compound  space group  case  theory  work function Φ [eV]
SrIr2Si2  P4/nmm  (100) slab, 8.3 Å film  HSE06 hybrid DFT  3.7
GaB2As2Sb  Imm2  (100) surface, 5.3 Å film  r²SCAN+SOC  5.1